Calculated properties

r2SCAN shifted to the HSE06 gap gives Sr2CdO2Cl2 (space group #12) a refractive index at long wavelengths of 1.80, an electronic permittivity of 3.24, a refractive index at 589 nm of 1.83, a birefringence at long wavelengths of 0.022, a birefringence at 589 nm of 0.026 and a Abbe number of 38. r2SCAN shifted to the HSE06 gap predicts that Li2Cu2TeO6 (space group #12) has a refractive index at long wavelengths of 1.90, an electronic permittivity of 3.62, a refractive index at 589 nm of 1.95, a birefringence at long wavelengths of 0.280, a birefringence at 589 nm of 0.333 and a Abbe number of 23.